With HSE06, we obtain for Mn₆S₄SeTe (Cm) (+1.5% uniaxial strain along [001], other dimensions held) (remark: not the ground state) a mean nearest-neighbour (NN) spacing of 2.502 angstrom, a min. Se–1NN distance of 2.592 angstrom and a longest Se–neighbour distance in the first coordination sphere of 2.604 angstrom. With r2SCAN, we obtain for AuCu₇ (Fm3̄m) a Poisson's ratio (Voigt–Reuss–Hill average) of 0.341, a longitudinal acoustic velocity (polycrystalline average) of 4.687 km s⁻¹, a speed of sound (shear waves, polycrystal) of 2.300 km s⁻¹ and an elastic-constant Debye temperature TD of 332.6 K. Calculations on CsBe4P3 (P4/mmm) with r2SCAN (remark: doubtful) yield a CBM effective mass of 0.36 m_e. With r2SCAN, we obtain for rocksalt lithium bromide (Fm3̄m) (remark: doubtful: it includes the strain energy of another functional's geometry) a relative energy vs. the wurtzite polymorph of 5.08 meV per atom. With HSE06+D3(BJ), we obtain for PtNO2F6 (Cmmm) (-1.6% uniaxial strain along [010]) a largest atomic spin magnetic moment of 0.570 μB. Calculations on CuCo₄NiGa₂ (R3̄m) with SevenNet-l3i5 (machine-learned potential) yield a V/N of 11.6 A^3/atom. Calculations on Pt₂AgCu₃Al₂ (R3m) with EAM (force field) (remark: without LO-TO splitting) yield a highest-frequency Γ mode without LO–TO splitting of 270 cm^-1. Calculations on FeRh4ZnSn2 (P4/mmm) with HSE06 (remark: not the ground state) yield a total magnetic moment per atom of 0.53 Bohr magnetons per atom. Calculations on MnBAsO (Pmc2₁) (at 3 GPa) with HSE12 yield a largest atomic spin magnetic moment of 4.159 μB. Calculations on trigonal lithium hexafluorozirconate with r2SCAN yield an arithmetic mean of the Voigt and Reuss shear moduli of 41.41 GPa, a Hill-averaged Young's modulus of 102.7 GPa, a c11 of 108.6 GPa, a c12 of 33.16 GPa and a c13 of 47.21 GPa. Calculations on ULa2O6 (P-3m1) with r2SCAN yield a lowest optical phonon frequency at Γ (imaginary shown as negative) of 77.50 cm^-1, a one-third of the trace of the high-frequency dielectric tensor of 5.826, an isotropically averaged refractive index n(λ → ∞) of 2.414 and a birefringence Δn (ne − no) of -0.303. With PET-OMat-S (machine-learned potential), we obtain for Ta4Mn (I4/m) a bulk modulus K of 198 GPa. With PBEsol, we obtain for MgMo₅S₈ (F4̄3m) (on the lattice of MgMo5Se8) a N(E) within ~0.4 eV of EF of 0.596 states/eV per atom, an arithmetic mean of the Voigt and Reuss shear moduli of 35.61 GPa, a Hill-averaged Young's modulus of 88.95 GPa, a c11 of 97.13 GPa, a c12 of 40.00 GPa and a c44 of 41.26 GPa. With PET-MAD-S 1.6 (machine-learned potential), we obtain for ScCu₂Zn (Fm3̄m) an enthalpy of formation of -0.28 eV atom⁻¹. Calculations on MgCd6Te7 (R3m) with vdW-DF2 yield a hole eff. mass (directional harmonic avg.) of 0.162 m_e. With DD-r2SCANH, we obtain for Sn₂BO₃Br (P321) a calculated lowest direct band-gap energy E_dir of 4.101 eV.